ωB97M-V/SMD//B3LYP-D4 run on the third transition state in the aqueous cleavage of the Ge-H bond of GeH2(GeH3)-H (a cluster model of germanium) by NH2O⁻, 3 further explicit waters, etchant at 1 mol/L, associative path; at this point: H transfer finished: IAO partial charge of the central Ge = 0.68 e, IAO partial charge of the leaving hydrogen atom = -0.46 e
ωB97M-V/SMD//B3LYP-D4 run on second intermediate in the aqueous cleavage of the Ge-H bond of GeH3-H by OH⁻ with N(CH3)4⁺, 3 further explicit waters, etchant at 1 mol/L, its parts already together, associative path; at this point: with the bond broken and a new group on the center finished: IAO partial charge of the central Ge = 0.81 e, IAO partial charge of the leaving hydrogen atom = -0.53 e, new-bond Ge–O Wiberg index = 0.76
ωB97M-V/SMD//B3LYP-D4 run on the intermediate in the aqueous cleavage of the Ge-Si bond of Ge(SiH3)3-SiH3 (a cluster model of SiGe) by F⁻ with NH4⁺, 3 further explicit waters, etchant at 1 mol/L, its parts already together, direct path with no adduct; at this point: with the bond broken and a new group on the center finished: IAO partial charge of the central Ge = 0.31 e, IAO partial charge of the leaving silicon atom = -0.26 e